DFT results

Within r2SCAN, SnCdCu2S2Se2 (C2) ((001) in-plane biaxial strain of -0.75%) is found to have a first-shell S bond distance (max.) of 2.553 Å and a strain perpendicular to the (001) plane of 0.855 %.
Pd3Se2 (R32) was studied in r2SCAN, where its room-temperature resistivity equals 26.1 uOhm cm.
Within PET-OMat-S+D3(BJ) (machine-learned potential), spinel tin nitride (Fd-3m) is found to have a mean κ_lat (T = 300 K) of 39.77 W m⁻¹ K⁻¹ and a mean κ_lat of the monoisotopic crystal at T = 300 K of 43.13 W m⁻¹ K⁻¹.
AlPGeS (P3m1) (at the lattice parameters of AlPSiS) was studied in rVV10 (remark: without LO-TO splitting), where its top zone-centre optical mode equals 440 1/cm.